Ag(Co) in Co1 Si1 (space group P213, #198) was studied in DFT-r2SCAN (remark: not checked against measurements), where its formation energy relative to that of Ag's most stable site (extreme Co-rich limit, where a native defect costs no energy) equals 1.60 eV, its formation energy relative to that of Ag's most stable site (extreme Si-rich limit, where a native defect costs no energy) equals 0.00 eV and its formation energy relative to that of Ag's most stable site (chemical potentials midway between their two extremes) equals 0.00 eV. Ag(Ni) in Al1 Ni1 (space group Pm-3m, #221) was studied in DFT-r2SCAN (remark: not checked against measurements), where its formation energy relative to that of Ag's most stable site (extreme Ni-rich limit, where a native defect costs no energy) equals 1.14 eV, its formation energy relative to that of Ag's most stable site (extreme Al-rich limit, where a native defect costs no energy) equals 0.00 eV and its formation energy relative to that of Ag's most stable site (chemical potentials midway between their two extremes) equals 0.11 eV.